Crystal	Space group	Theory	Result
Hf-Tc-Ir compound Hf₂TcIr	No. 225	r2SCAN	heat of formation -0.93 eV per atom
AgGaI₄ (silver gallium iodide)	No. 82	r2SCAN	ρ 4.60 g/cm3; formation energy with respect to competing phases -33 meV atom⁻¹; cohesive energy 2.31 eV per atom